Calculated properties

According to r2SCAN with HSE06 band edges, N on O's site in Sr2DyNbO6 (space group P21/c) (site 4e at 0.35 0.23 0.05) has a number of unpaired electrons (q = +2) of 1, a number of unpaired electrons (q = +1) of 0.00, a number of unpaired electrons (q = 0) of 1 and a number of unpaired electrons (q = -1) of 0.00. At the r2SCAN with HSE06 band edges level, a silicon atom occupying an aluminum lattice site ($\mathrm{Si_{Al}}$) in AlGaAg$_2$S$_4$ (space group #82) shows a number of unpaired electrons (q = +1) of 0.00, a number of unpaired electrons (q = 0) of 1 and a number of unpaired electrons (q = -1) of 0.00. At the r2SCAN+rVV10 level, RhFe$_2$Se$_4$ (space group #12) shows a magnetization M of 0.00 Bohr magnetons per atom. At the r2SCAN with HSE06 band edges level, a carbon atom occupying a nitrogen lattice site ($\mathrm{C_{N}}$) in Ga$_2$InN$_3$ (space group #36) (site 4a at 0 0.19 0.59) shows an ε(-/0) − E$_v$ of 0.99 eV and an E$_c$ − ε(-/0) of 1.17 eV. According to HSE06 hybrid DFT, the alpha-calcium borohydride (011) surface (space group #70) (H termination above B, 3 H and Ca, from the bulk band edges) has an electron affinity of 2.62 eV. According to HSE06 hybrid DFT, interstitial H in rutile ZnF2 (space group P42/mnm) has an ε(-/+) − E$_v$ of 5.24 eV and an E$_c$ − ε(-/+) of 0.92 eV. According to r2SCAN+rVV10 with HSE06 band edges, an antimony atom occupying a germanium lattice site ($\mathrm{Sb_{Ge}}$) in stannite-type CdCu$_2$GeTe$_4$ has an emission FWHM at 300 K for hole capture in charge state 0 of 0.18 eV. At the r2SCAN with HSE06 band edges level, an aluminum-on-zinc antisite defect ($\mathrm{Al_{Zn}}$) in Al$_{10}$ZnO$_{16}$ (space group #160) shows an ε(0/+) − E$_v$ of 6.33 eV and an E$_c$ − ε(0/+) of 0.08 eV.